cubic Li1 Pb1 Pd2 [Fm-3m], on the lattice of LiPd2Ge; DFT-r2SCAN; mean distance to the closest neighbouring atom 2.610 Å; mean bond length between the Pb site and its 8 nearest neighbours 2.610 Å
rhombohedral Ba2 Hf1 O6 Zr1 [R-3m], on the lattice of Pb2HfZrO6; DFT-PBEsol; mean distance to the closest neighbouring atom 2.238 Å; mean bond length between the Ba site and its 3 nearest neighbours 2.919 Å
tetragonal In1 Ni3 [I4/mmm], on the lattice of TaNi3; DFT-PBEsol; mean distance to the closest neighbouring atom 2.538 Å; mean bond length between the In site and its 12 nearest neighbours 2.563 Å
hexagonal Re1 S8 V2 W1 [P-6m2], on the lattice of WMo2ReS8; PBE+D3(BJ); mean distance to the closest neighbouring atom 2.373 Å; mean bond length between the V site and its 6 nearest neighbours 2.348 Å
Pd2Zn3 [P4/mmm], on the lattice of Pd2Cu3; DFT (LDA); mean distance to the closest neighbouring atom 2.515 Å; average distance from the Zn site to its first coordination shell 2.564 Å
tetragonal Fe1 Mn1 Pd6 [P4/mmm], on the lattice of MnFeNi6; DFT-PBEsol; mean distance to the closest neighbouring atom 2.469 Å; mean bond length between the Pd site and its 12 nearest neighbours 2.475 Å
Cr1 Mo1 O6, atomically thin sheet, +0.5% biaxial strain in its plane; DFT-r2SCAN; mean distance to the closest neighbouring atom 1.703 Å; distance between the outermost atomic planes 6.005 Å; shortest bond length from Cr to its first coordination sphere 1.578 Å; distance from chromium to the furthest atom in its first coordination sphere 1.598 Å
monoclinic Si11 Sn1 [Cm], on the lattice of GeSi11; DFT-PBE; mean distance to the closest neighbouring atom 2.347 Å; mean bond length between the Sn site and its 4 nearest neighbours 2.530 Å
In4As3Sb [Cm], +2% biaxial strain in the (001) plane, other dimensions held; DFT-PBEsol; mean distance to the closest neighbouring atom 2.693 Å; shortest bond length from As to its first coordination sphere 2.663 Å; distance from arsenic to the furthest atom in its first coordination sphere 2.726 Å
trigonal Mo2 N3 Ti1 [P-3m1], +6.75% shear strain between [0001] and [11-20]; DFT-PBE; mean distance to the closest neighbouring atom 2.095 Å; shortest bond length from Mo to its first coordination sphere 2.118 Å; distance from molybdenum to the furthest atom in its first coordination sphere 2.251 Å
monoclinic Mo2 Se8 Ta1 W1 [Cm], +2.25% uniaxial strain along [001], other dimensions held; PBE+D3(BJ); mean distance to the closest neighbouring atom 2.547 Å; shortest bond length from Mo to its first coordination sphere 2.540 Å; distance from molybdenum to the furthest atom in its first coordination sphere 2.562 Å
TiNbSi4 [P21/m], on the lattice of TiVSi4; DFT-r2SCAN; mean distance to the closest neighbouring atom 2.461 Å; mean bond length between the Nb site and its 10 nearest neighbours 2.626 Å
α-quartz-type gallium arsenate [P3_121], +1.6% biaxial strain in the (10-10) plane, other dimensions held; DFT-PBEsol; mean distance to the closest neighbouring atom 1.730 Å; shortest bond length from O to its first coordination sphere 1.707 Å; distance from oxygen to the furthest atom in its first coordination sphere 1.845 Å
fcc copper; DFT-PBE; mean distance to the closest neighbouring atom 2.576 Å; a 3.642 Å; mean bond length between the Cu site and its 12 nearest neighbours 2.576 Å [observed: a = 3.608 Å (fcc, polycrystal, electrodeposited, 99.8% pure)]
rhombohedral Al3 Eu2 Ga1 [R-3m], -2.25% biaxial strain in the (0001) plane, other dimensions held; DFT-PBEsol; mean distance to the closest neighbouring atom 2.891 Å; shortest bond length from Eu to its first coordination sphere 3.193 Å; distance from europium to the furthest atom in its first coordination sphere 3.500 Å
trigonal Bi2 Se1 Te1 [P3m1], on the lattice of Sb2TeSe; rVV10; mean distance to the closest neighbouring atom 3.043 Å; average distance from the Bi site to its first coordination shell 3.060 Å
orthorhombic Al8 Mo1 Ti3 [Amm2], +1.5% uniaxial strain along [100], other dimensions held; DFT-r2SCAN; mean distance to the closest neighbouring atom 2.695 Å; shortest bond length from Ti to its first coordination sphere 2.695 Å; distance from titanium to the furthest atom in its first coordination sphere 3.060 Å
P, sheet, +1.6% uniaxial strain along a shortest lattice vector, other dimensions held; DFT-PBEsol; mean distance to the closest neighbouring atom 2.233 Å; distance between the outermost atomic planes 2.118 Å; shortest bond length from P to its first coordination sphere 2.233 Å; distance from phosphorus to the furthest atom in its first coordination sphere 2.241 Å
orthorhombic Ge3 Si11 [Imm2], +3% uniaxial strain along [100], other dimensions held; DFT-PBEsol; mean distance to the closest neighbouring atom 2.383 Å; shortest bond length from Si to its first coordination sphere 2.369 Å; distance from silicon to the furthest atom in its first coordination sphere 2.427 Å
Au4In3Sn [Pmm2], +3% biaxial strain in the (010) plane, other dimensions held; DFT-PBE; mean distance to the closest neighbouring atom 2.901 Å; shortest bond length from Sn to its first coordination sphere 2.891 Å; distance from tin to the furthest atom in its first coordination sphere 3.255 Å
cubic Li2 Lu1 [Fd-3m], on the lattice of Li2La; DFT-PBEsol; mean distance to the closest neighbouring atom 3.165 Å; mean bond length between the Lu site and its 16 nearest neighbours 3.549 Å
Cu2CdSiSe4 [I-4], +2.4% biaxial strain in the (001) plane, other dimensions held; DFT-PBEsol; mean distance to the closest neighbouring atom 2.412 Å; shortest bond length from Cd to its first coordination sphere 2.649 Å; distance from cadmium to the furthest atom in its first coordination sphere 2.649 Å
WMoS4, sheet; DFT-PBEsol; mean distance to the closest neighbouring atom 2.402 Å; distance between the outermost atomic planes 3.465 Å; a 3.143 Å; unit-cell edge length b 5.655 Å; mean bond length between the S site and its 3 nearest neighbours 2.427 Å
cubic iron triantimonide [Im-3], -2.4% uniaxial strain along [111], other dimensions held; DFT-PBE; mean distance to the closest neighbouring atom 2.528 Å; shortest bond length from Sb to its first coordination sphere 2.526 Å; distance from antimony to the furthest atom in its first coordination sphere 2.541 Å